Pm-3m HoHg(100) on Immm K2PtS2(001)
functional: r2SCAN+rVV10
closest atomic contact across the interface: 2.96 Å
interface dipole potential: 2.74 eV

CdTe(110)/Ge(110)
functional: r2SCAN+rVV10
work per unit area to separate the interface into two free surfaces: 0.892 J/m2
closest atomic contact across the interface: 2.53 Å
interface dipole potential: -0.476 eV

P63/mcm Zr5Ge3(10-10) on I-42d CaGeN2(001)
functional: r2SCAN+rVV10 with HSE06 band edges
remark: this method failed a lab check: a barrier's change between two metals on one substrate
φBn: 1.97 eV
φBp: 2.04 eV

interface of AlGaN (Al fraction 0.125) with AlGaN (Al fraction 0.3125) (substrate: AlN(0001))
functional: HSE06+SOC
CBO (Al0.3125Ga0.6875N relative to Al0.125Ga0.875N): 0.231 eV
computed energy gap of Al0.125Ga0.875N: 3.58 eV
computed energy gap of Al0.3125Ga0.6875N: 3.97 eV

Al0.9Ho0.1O1.5–GaN interface
functional: dielectric-dependent PBE0
remark: a learned potential made the glass; 4f levels left out
computed Eg,ins: 7.11 eV

Fm-3m Al(111) on Fm-3m BaSe(100)
functional: r2SCAN+rVV10 with HSE06 band edges
remark: this method failed a lab check: a barrier's change between two metals on one substrate
φBn: 0.426 eV
φBp: 2.24 eV

Fm-3m Al(100) on P-3m1 Pr2O2Se(01-11)
functional: r2SCAN+rVV10 with HSE06 band edges
remark: this method failed a lab check: a barrier's change between two metals on one substrate; 4f levels left out
φBn: 0.802 eV
φBp: 2.20 eV

K2PtCl6(110)/RuSi(110)
functional: r2SCAN+rVV10 with HSE06 band edges
VBO (K2PtCl6 relative to RuSi): -2.27 eV
CBO (K2PtCl6 relative to RuSi): -0.0368 eV

I41/amd Sn(101) on I4/m Nb5Se4(110)
functional: r2SCAN+rVV10
work per unit area to separate the interface into two free surfaces: 0.953 J/m2
closest atomic contact across the interface: 3.01 Å
work function of Sn minus that of Nb5Se4: 0.701 eV

TiO2(110) (P4_2/mnm)/Ca3GeO(110)
functional: r2SCAN+rVV10
work per unit area to separate the interface into two free surfaces: 2.18 J/m2
closest atomic contact across the interface: 1.85 Å
interface dipole potential: 1.37 eV

Rh(111) on SiO2(0001) (quartz structure)
functional: r2SCAN+rVV10 with HSE06 band edges
φBn: 2.84 eV

HfO2(−111) (baddeleyite type)/Ir(001) interface
functional: r2SCAN+rVV10 with HSE06 band edges
φBn: 2.69 eV

rock-salt BaO (Fm-3m)
functional: r²SCAN
volume per atom: 21.3 Å^3/atom

CdZn7Se8 (F-43m)
functional: r²SCAN
shear modulus: 27 GPa
Young modulus: 71 GPa

Li3P(0001)/hexagonal CdS(0001)A
functional: r2SCAN+rVV10
work per unit area to separate the interface into two free surfaces: 1.26 J/m2
closest atomic contact across the interface: 2.44 Å
interface dipole potential: -1.34 eV

TmAu(110)/rhombohedral BaTiO3(11-20)
functional: r2SCAN+rVV10
remark: this method failed a lab check: work of separation
work per unit area to separate the interface into two free surfaces: 1.80 J/m2

Fd-3m LaMg2(110) on R-3m PtCoO2(01-12)
functional: r2SCAN+rVV10
work per unit area to separate the interface into two free surfaces: 3.17 J/m2
closest atomic contact across the interface: 2.00 Å
work function of LaMg2 minus that of PtCoO2: -1.88 eV

hexagonal C(0001)/Si2N2O(010)
functional: r2SCAN+rVV10
remark: this method failed a lab check: work of separation
work per unit area to separate the interface into two free surfaces: 0.329 J/m2

ScAl3(100)/TiO2(100) (P4_2/mnm)
functional: r2SCAN+rVV10
remark: this method failed a lab check: work of separation
work per unit area to separate the interface into two free surfaces: 1.38 J/m2

CaMoO4(112)/MgTe(10-10)
functional: r2SCAN+rVV10 with HSE06 band edges
VBO (CaMoO4 relative to MgTe): -3.25 eV
CBO (CaMoO4 relative to MgTe): -1.54 eV

CaO(100)/P(010)
functional: r2SCAN+rVV10 with HSE06 band edges
VBO (CaO relative to P): -0.937 eV
CBO (CaO relative to P): 3.98 eV

Fd-3m Si(110) on Pnma Bi2S3(100)
functional: r2SCAN+rVV10 with HSE06 band edges
VBO (Si relative to Bi2S3): 0.588 eV
CBO (Si relative to Bi2S3): 0.0776 eV

I4/mcm Ba3SiO5(112) on Pca21 ZrO2(110), fit 2
functional: r2SCAN+rVV10
work per unit area to separate the interface into two free surfaces: 1.32 J/m2
closest atomic contact across the interface: 2.02 Å
interface dipole potential: -2.14 eV

ZrW2(111)/Nb4AlC3(0001)
functional: r2SCAN+rVV10
work per unit area to separate the interface into two free surfaces: 5.94 J/m2
closest atomic contact across the interface: 2.85 Å
work function of ZrW2 minus that of Nb4AlC3: 0.425 eV

Pt(100)/BaTe2(100)
functional: r2SCAN+rVV10
remark: this method failed a lab check: work of separation
work per unit area to separate the interface into two free surfaces: 2.20 J/m2

Fm-3m TmN(100) on P63mc AlN(10-10)
functional: r2SCAN+rVV10
work per unit area to separate the interface into two free surfaces: 1.64 J/m2
closest atomic contact across the interface: 2.01 Å
interface dipole potential: -1.43 eV

Al0.9Pr0.1O0.91N0.39–GaN interface
functional: r2SCAN with hybrid band edges
remark: a learned potential made the glass; 4f levels left out
valence band discontinuity (barrier for holes from GaN into Al0.9Pr0.1O0.91N0.39): -0.131 eV

Sb2Te3(0001)/PoO2(111)
functional: r2SCAN+rVV10
work per unit area to separate the interface into two free surfaces: 0.385 J/m2
closest atomic contact across the interface: 3.09 Å
interface dipole potential: -0.564 eV

Pca21 HfO2(100) on Pnma LaBO3(101)
functional: r2SCAN+rVV10 with HSE06 band edges
VBO (HfO2 relative to LaBO3): -0.402 eV
CBO (HfO2 relative to LaBO3): -1.09 eV

Ti3Al(0001)/Pt3Si(11-1)
functional: r2SCAN+rVV10
work per unit area to separate the interface into two free surfaces: 5.00 J/m2
closest atomic contact across the interface: 2.52 Å
work function of Ti3Al minus that of Pt3Si: -0.939 eV

GaSb(110)/ErNiSb(110)
functional: r2SCAN+rVV10 with HSE06 band edges
remark: 4f levels left out
VBO (GaSb relative to ErNiSb): -0.273 eV
CBO (GaSb relative to ErNiSb): -0.0556 eV

BaPbO3(110)/AlN(10-10)
functional: r2SCAN+rVV10 with HSE06 band edges
VBO (BaPbO3 relative to AlN): -0.144 eV
CBO (BaPbO3 relative to AlN): -5.27 eV